{"formula": "Ruddlesden-Popper Al2La2SrO7", "case": "antisite Al on the La sublattice", "xc": "r2SCAN with HSE06 band edges", "emission FWHM at 300 K for electron capture in charge state +1 [eV]": 0.67}
{"formula": "MgCN2", "sg": "P6_3/mmc", "case": "Mg-site vacancy", "xc": "r2SCAN with HSE06 band edges", "remark": "further charges may be stable", "emission FWHM at 300 K for electron capture in charge state -1 [eV]": 0.59}